Q: What does PBEsol give for L11 NiCu (remark: doubtful)?
A: The electronic density of states near the Fermi level (within about 0.2 eV) is 0.838 states/eV per atom and the spin polarization near the Fermi level is -21.16 %.